Computed values

gaseous Nb(OMe)2, name: dimethoxoniobium by ωB97M-V//ωB97X-D3(BJ) → Nb 5s share of the extra electron's orbital in the relaxed anion 72 %, Nb 4d share of the extra electron's orbital in the relaxed anion 23 %, share of the extra electron's orbital in the relaxed anion that lies outside the free atoms' occupied shells 5 %, root-mean-square radius of the extra electron's orbital in the relaxed anion 2.7 Å